{"formula": "Cu3TaTe4(100) (P-43m) covered by HoMg(100) (Pm-3m)", "xc": "r2SCAN+rVV10 with HSE06 band edges", "remark": "this method failed a lab check: a barrier's change between two metals on one substrate; 4f levels left out", "barrier height ΦBn [eV]": 0.67, "barrier height ΦBp [eV]": 0.96}
{"formula": "CuAl on BAs(001)", "xc": "r2SCAN with HSE06 band edges", "remark": "this method failed its lab check", "barrier height ΦBn [eV]": 1.18, "barrier height ΦBp [eV]": 0.58}
{"formula": "PrMg2(100) (Fd-3m) on a PbS(100) (Fm-3m) substrate", "xc": "r2SCAN+rVV10", "shortest interatomic distance across the interface [Å]": 2.44}
{"formula": "interface of In0.3125Al0.375Ga0.3125Sb with InxGa1−xAs (x = 0.875) on GaSb(110)", "xc": "HSE06 with spin–orbit coupling", "conduction band step from the first layer to the second layer [eV]": -1.209, "valence band step from the second layer to the first layer [eV]": 0.562, "theoretical band gap of the first layer [eV]": 0.824, "theoretical band gap of the second layer [eV]": 0.177}